Calculated properties

MACE-MPA-0+D3(BJ) (machine-learned potential) run on AgInSnTe4 (space group I-4) finished: formation energy per atom = -0.17 eV/atom
LDA run on Mo8CuAg (space group P-1) (remark: doubtful: it includes the strain energy of another functional's geometry) finished: formation energy per atom = 0.31 eV/atom
MACE-MPA-0 (machine-learned potential) run on Sc2RuCo3 (space group R-3m) finished: formation energy per atom = -0.35 eV/atom
HSE06 run on Ba2AgAsO6 (space group I4/m) finished: formation energy per atom = -1.57 eV/atom
PBEsol run on Ba3LaN4 (space group I4/mmm) finished: formation energy per atom = -0.42 eV/atom
PBEsol run on Cd2Mg3S2Te3 (space group R3m) finished: formation energy per atom = -0.75 eV/atom
MS-B86bl run on CaSnSe2 (space group R-3m) finished: formation energy per atom = -1.15 eV/atom
PET-OMAD-S (machine-learned potential) run on Rh5PtAu2Zn4 (space group I4/mmm) finished: formation energy per atom = -0.20 eV/atom